Computed values

According to MS1, Pt substituting for Ti in α-Ti [P63/mmc] (1 in 36) has an electronic DOS in a window of about ±0.4 eV centered on the Fermi energy of 1.163 states/eV per atom.
According to HSE06 hybrid DFT, Ge2SbSe3 [No. 2] has an electronic DOS in a window of about ±0.4 eV centered on the Fermi energy of 0.176 states/eV per atom.